First-principles data

FeCu4Se3S (Cm) | DFT-r2SCAN | average distance from S to its 5 nearest neighbors: 2.288 Å | average distance from Se to its 5 nearest neighbors: 2.419 Å
ordered Zr3Se1.5S0.5 (Amm2) | DFT-r2SCAN | average distance from S to its 5 nearest neighbors: 2.660 Å
ordered Nb2Se0.5S0.5 (Imma) | r2SCAN+D3(BJ) | average distance from S to its 5 nearest neighbors: 2.561 Å
ordered Nb3Se0.5S1.5 (Amm2) | r2SCAN+D3(BJ) | average distance from S to its 5 nearest neighbors: 2.559 Å
Zr3SeS (Cmcm) | DFT-r2SCAN | average distance from S to its 5 nearest neighbors: 2.657 Å